Simulation summary

Fe₃Ir₈, thin (100)-oriented layer, ~8 Å thick ({510} of the parent cubic lattice), outermost Ir replaced by Co by r2SCAN => net magnetization 1.1 μ_B/atom